formula  space group  system  method  result
TaOsAgO₆  P312  biaxial ε∥ = -1%, (0001) plane  PET-OMat-S (machine-learned potential)  energy difference ΔE with respect to the unstrained lattice 1.917 meV atom⁻¹; mean in-plane normal stress in the tension-positive convention -2.323 GPa
Cu  Fm-3m  +1.5% uniaxial strain along [001]  GFN1-xTB (tight binding)  energy difference ΔE with respect to the unstrained lattice 0.400 meV atom⁻¹; uniaxial stress σ (positive in tension) 0.601 GPa
TaCo₂Ni  I4̄m2  +1.5% shear, axes [100] and [001]  EAM (force field)  energy difference ΔE with respect to the unstrained lattice 0.853 meV atom⁻¹; stress in shear 1.494 GPa
AgCu  P4/mmm  -2.25% uniaxial strain along [110], other dimensions held  EAM (force field)  energy difference ΔE with respect to the unstrained lattice 4.672 meV atom⁻¹; uniaxial stress σ (positive in tension) -4.658 GPa